Computed values

Q: What does DFT-r2SCAN give for the (110) surface of ScIrGa2 (Cmcm) (11.5 Å film)?
A: The surface formation energy is 1.82 J m-2.

Q: What does PET-OMAD-S (machine-learned potential) give for the (001) surface of SnCa2Ba (Cmcm) (13.5 Å film)?
A: The surface formation energy is 0.48 J m-2.

Q: What does DFT-PBEsol give for the (11-20) surface of Sn3Pd3Mg2 (P6_3/mcm) (7.9 Å film)?
A: The surface formation energy is 1.22 J m-2.

Q: What does DFT-r2SCAN give for the (100) surface of BiSrLi (Pnma) (8.1 Å film) (remark: doubtful: the cells may differ in a second way, such as a distortion that only some of them made, so their differences needn't come from the stated change)?
A: The surface formation energy is 0.76 J m-2.